r²SCAN run on Ag₂AuZn [No. 139], lattice parameters set to AuCu₂Zn values finished: electrical resistivity at 300 K = 2.6 micro-ohm cm